Tris(tert-butoxy)(hydroxy)silane adsorbed on a full inhibitor layer of butanethiol (bound by BuSH → C4H9S* + ½ H2; 6.1 per nm²), less one molecule per cell, on bare Cu(111) (1.48 nm² cell, gas at 10 Pa) was studied in transition-state theory on optB88-vdW//r²SCAN+rVV10 (remark: not checked against measurements; with estimated vibrations), where its log10 of the equilibrium site occupancy (fraction of sites) by the intact molecule at 250 °C, neglecting reactions equals -8.0.
Within transition-state theory on r²SCAN+rVV10, the reaction MoF6 → MoF5* + F* (opening one of the surface's Si-N bonds) on β-Si3N4(0001) with 6.0 Si-H and 6.0 NH per nm² (1.50 nm² cell, gas at 10 Pa) (remark: this method missed its lab check on sticking probabilities; includes a rearrangement of the surface; the adsorbed molecule has a nearly broken bond; the path was followed in a higher electronic state; the product can fall back, so it assumes a further step that takes 1 s; with estimated vibrations) is found to have a log10 of net reaction events per site per second at 150 °C, disregarding competing reactions of -27.0, a log10 of net reaction events per site per second at 250 °C, disregarding competing reactions of -20.4, a log10 of net reaction events per site per second at 350 °C, disregarding competing reactions of -17.4 and a log10 of net reaction events per site per second at 450 °C, disregarding competing reactions of -15.3.
Within r²SCAN+rVV10, the reaction Ru(EtCp)2 → C14H17Ru* + H* (by C-H scission, on the surface's metal atoms; Ru(EtCp)2 = bis(ethylcyclopentadienyl)ruthenium) at a full inhibitor layer of octylphosphonic acid (bound by OctPO3H2 → PC8H18O3* + ½ H2; 5.0 per nm²), less one molecule per cell, on bare TiN(100) slab (1.78 nm² supercell) (remark: not checked against measurements; a lower path may exist; from a constrained structure, not a true saddle; its electronic state is in doubt) is found to have an activation barrier from the adsorbed state of 3.68 eV.
The reaction [C2H4S2]H* + Hf(NMe2)4 → [C2H4S2]Hf(NMe2)3* + HNMe2 (Hf(NMe2)4 = tetrakis(dimethylamido)hafnium) at a full inhibitor layer of 1,2-ethanedithiol (bound by ethanedithiol → C2H5S2* + ½ H2; 3.2 per nm²) on bare ruthenium(0001) (supercell area 1.57 nm², p_gas = 10 Pa) was studied in transition-state theory on r²SCAN+rVV10 (remark: not checked against measurements; with estimated vibrations), where its log10 of the first-order pre-exponential factor for reaction of the adsorbed species in s⁻¹ at 250 °C equals 8.6.
Within transition-state theory on optB88-vdW//r²SCAN+rVV10, hydridodimethylaluminium adsorbed on a full inhibitor layer of (dimethylamino)trimethylsilane (bound by SiMe3(NMe2) + H* → SiC3H9* + C2H7N; 2.8 per nm²), less one molecule per cell, on amorphous SiO2 with 4.1 OH/nm² (1.45 nm² supercell) (remark: not checked against measurements; one patch of a glass that a learned potential made; the slab has a lower form; with estimated vibrations) is found to have an activation energy of non-dissociative desorption at 250 °C (Arrhenius) of 0.95 eV, a 150 °C rate constant for desorption as the intact molecule, as log10(k/s⁻¹) of 7.6, a 250 °C rate constant for desorption as the intact molecule, as log10(k/s⁻¹) of 9.8 and a 350 °C rate constant for desorption as the intact molecule, as log10(k/s⁻¹) of 11.2.
Within transition-state theory on r²SCAN+rVV10, SiH3(NSi2H6) adsorbed on a full inhibitor layer of butanethiol (bound by BuSH → C4H9S* + ½ H2; 6.1 per nm²), less one molecule per cell, on bare W(110) (1.48 nm² cell) (remark: not checked against measurements; the reference layer relaxed to a lower form; with estimated vibrations) is found to have a 150 °C rate constant for desorption as the intact molecule, as log10(k/s⁻¹) of 12.6.
Within r²SCAN+rVV10, the reaction O-H* + HfCp(OMe)3 → O-Hf(C5H5)(OMe)2* + MeOH (HfCp(OMe)3 = (cyclopentadienyl)trimethoxohafnium) at a full inhibitor layer of butanethiol (bound by BuSH + OH* → C4H9S* + H2O; 3.3 per nm²), less one molecule per cell, on amorphous HfO2 with 6.7 OH/nm² (1.19 nm² supercell) (remark: one patch of a glass that a learned potential made) is found to have a shorter reacting H-O distance at the transition state of 1.20 Å, a TS H···O distance, longer reacting contact of 1.21 Å, a shorter reacting Hf-O distance at the transition state of 2.14 Å and a TS Hf···O distance, longer reacting contact of 2.17 Å.
The reaction Ru(cymene)(chd) → Ru(chd)* + cymene* (Ru(cymene)(chd) = (1,3-cyclohexadiene)(p-cymene)ruthenium) on bare Mo(110) (1.12 nm² cell) was studied in RPBE//r²SCAN+rVV10 (remark: not checked against measurements), where its annealed-surface reaction energy, separated reactants to adsorbed products equals -0.67 eV.
The reaction Ru(chd)(CO)3 → Ru(chd)(CO)2* + CO (Ru(chd)(CO)3 = tricarbonyl(1,3-cyclohexadiene)ruthenium) on amorphous WO3 with 4.1 OH per nm² (a model of tungsten's native oxide) (1.46 nm² cell) was studied in HSE06-D3(BJ)//r²SCAN+rVV10 (remark: not checked against measurements; one patch of a glass that a learned potential made), where its ΔE_rxn (separated reactants → adsorbed products) equals 0.35 eV, its overall reaction energy, separated reactants to separated products equals 0.63 eV and its gaseous product desorption energy equals 0.28 eV.
The reaction SiPh(OMe)3 → SiPh(OMe)2* + OMe* (with one of the surface's OH pulled off it and onto the Si, so that the unit has no bond to the surface; SiPh(OMe)3 = trimethoxy(phenyl)silane) on amorphous Al2O3 with 7.2 OH per nm² (2.22 nm² cell) was studied in ωB97M-V//r²SCAN+rVV10 (remark: r2SCAN+rVV10 missed its lab check on barriers; a higher saddle may lie on the way; one patch of a glass that a learned potential made; the slab has a lower form), where its activation barrier from the adsorbed state equals 1.18 eV and its ΔETS (vs. separated reactants) equals -0.60 eV.
The initial uptake of MoF6 with no inhibitor on bare Mo(110) versus 4H-SiC(0001), with one H on each top Si atom (P_prec = 10 Pa) was studied in transition-state theory on rev-vdW-DF2//r²SCAN+rVV10 (no better than guessing on published processes) (remark: this method missed its lab check on sticking probabilities; first steps on ideal surfaces, not a film's selectivity; the limits are for a further step that takes 1 s or no time; this approach missed its lab check on selectivity; uptake on Mo(110) may be too high), where its lower limit of the decadic logarithm of the Mo(110)/H-terminated SiC uptake rate ratio at 250 °C equals 16.0, its lower limit of the decadic logarithm of the Mo(110)/H-terminated SiC uptake rate ratio at 400 °C equals 13.3, its lower limit of the decadic logarithm of the Mo(110)/H-terminated SiC uptake rate ratio at 550 °C equals 11.5, its upper limit of log10 of the uptake rate on Mo(110) over that on H-terminated SiC at 250 °C equals 26.7, its upper limit of log10 of the uptake rate on Mo(110) over that on H-terminated SiC at 400 °C equals 21.6 and its upper limit of log10 of the uptake rate on Mo(110) over that on H-terminated SiC at 550 °C equals 18.3.
Within transition-state theory on optB88-vdW//r²SCAN+rVV10, trimethoxy(propyl)silane adsorbed on bare Co(0001) (1.47 nm² cell) (remark: not checked against measurements) is found to have an activation energy of non-dissociative desorption at 250 °C (Arrhenius) of 1.26 eV, a 150 °C rate constant for desorption as the intact molecule, as log10(k/s⁻¹) of 4.9, a 250 °C rate constant for desorption as the intact molecule, as log10(k/s⁻¹) of 7.8, a 350 °C rate constant for desorption as the intact molecule, as log10(k/s⁻¹) of 9.7 and a 450 °C rate constant for desorption as the intact molecule, as log10(k/s⁻¹) of 11.1.
Within ωB97M-V//r²SCAN+rVV10, the reaction N-H* + Hf(NMe2)4 → N-Hf(NMe2)3* + HNMe2 (Hf(NMe2)4 = tetrakis(dimethylamido)hafnium) at a full inhibitor layer of (dimethylamino)trimethylsilane (bound by SiMe3(NMe2) + H* → SiC3H9* + C2H7N; 2.5 per nm²), less one molecule per cell, on amorphous Si2N2O with 1.7 NH2, 3.4 OH and 3.4 NH per nm² (1.18 nm² cell) (remark: not checked against measurements; its edge-sharing tetrahedra may be unusually reactive; one patch of a glass that a learned potential made; the slab has a lower form) is found to have a ΔETS (vs. separated reactants) of 0.31 eV, an activation barrier from the adsorbed state of 1.25 eV, a ΔE‡ shift of the TS level by the inhibitor (inhibited − uninhibited, best site on each) of 1.39 eV, a ΔE_rxn (separated reactants → adsorbed products) of -0.58 eV and an overall reaction energy, separated reactants to separated products of -0.69 eV.
Within transition-state theory on rev-vdW-DF2//r²SCAN+rVV10 (no better than guessing on published processes), the initial uptake of (cyclopentadienyl)trimethoxohafnium with no inhibitor on disordered RuO2 overlayer on Ru(0001) (3.8 OH per nm², a model of ruthenium's native oxide) versus amorphous SiO2 with 4.1 OH per square nanometre (P_prec = 10 Pa) (remark: this method missed its lab check on sticking probabilities; first steps on ideal surfaces, not a film's selectivity; one patch of a glass that a learned potential made; the slab has a lower form; this approach missed its lab check on selectivity; uptake on oxidised Ru may be too high) is found to have a decades of uptake selectivity, oxidised Ru over SiO2, at 150 °C of 0.0, a decades of uptake selectivity, oxidised Ru over SiO2, at 250 °C of 0.1 and a decades of uptake selectivity, oxidised Ru over SiO2, at 350 °C of 0.7.
Within r²SCAN+rVV10, the reaction Mo(cht)(CO)2* + H2 → MoH(CO)2(cht·H)* (with further changes of bonds) on amorphous Ta2O5 with 4.7 OH per nm², carrying the product of Mo(cht)(CO)3 → Mo(cht)(CO)2* + CO (1.27 nm² cell) (remark: not checked against measurements; one patch of a glass that a learned potential made; other bonds change too; the slab has a lower form) is found to have a ΔE_rxn (separated reactants → adsorbed products) of 0.41 eV.
The reaction Ru(acac)2(CO)2 → Ru(acac)(CO)2* + acac* (Ru(acac)2(CO)2 = bis(acetylacetonato)dicarbonylruthenium) on monoclinic ZrO2(-111), hydroxylated (4.5 bridging OH per nm²) (supercell area 1.33 nm², p_gas = 10 Pa) was studied in transition-state theory on r²SCAN+rVV10 (remark: this method missed its lab check on sticking probabilities; a higher saddle may lie on the way; crowded by its periodic images; includes a rearrangement of the surface; the adsorbed molecule has a nearly broken bond), where its Arrhenius activation energy Ea with the adsorbed state as initial state, T = 250 °C equals 1.43 eV, its log10 of the first-order pre-exponential factor for reaction of the adsorbed species in s⁻¹ at 250 °C equals 14.0, its log10 of the first-order rate constant for reaction of the adsorbed species, in s⁻¹, at 250 °C equals 0.3 and its log10 of the one-way (forward) rate per site in s⁻¹ at 250 °C, with no reverse reaction equals 0.3.